Simulation summary

Compound & Space group & Case & Theory & Remark & Isotropic ²⁷Al HFCC [MHz] & ²⁷Al dipolar hyperfine coupling b (A$_∥$ = a$_{iso}$ + 2b) [MHz] \\
\hline
wurtzite AlN & P63mc & Li on Al's site next to Mg on Al's site, charge -1, spin 1, about Cs symmetry, nucleus: Al with 4 N at 1.87 to 1.91 Å, 5.0 Å from the atom with the most spin & DD-PBE0 on HSE06 geometries & the isotropic part lacks core polarization & -11.8 & 0.62 \\
alpha-alumina & - & Tc$_\text{Al}$ center, charge -1, spin 1/2, about C3 symmetry, nucleus: Al with 6 O at 1.84 to 2.02 Å, 2.76 Å from the atom with the most spin, mean of 3 alike & r²SCAN on HSE06 geometries & the isotropic part lacks core polarization & 1.51 & 0.67 \\